Simulation summary

ordered Ga$_{0.25}$Al$_{0.75}$P (P-43m), interstitial F, ordered phase of the alloy | HSE06 hybrid DFT (remark: a lower state may be missing; this method missed its lab check) | highest stable charge state 1 e | lowest charge state that is stable -1 e
luzonite Ga$_{0.75}$Al$_{0.25}$As (P-43m), substitutional Hf on the Ga site, ordered phase of the alloy | r2SCAN with HSE06 band edges (remark: this method missed its lab check) | highest stable charge state 1 e | lowest charge state that is stable 0.00 e
ordered Ga$_{0.5}$Al$_{0.5}$Sb (P-4m2), substitutional Sn on the Al site, ordered phase of the alloy | r2SCAN+rVV10 with HSE06 band edges (remark: this method missed its lab check) | highest stable charge state 1 e | lowest charge state that is stable 0.00 e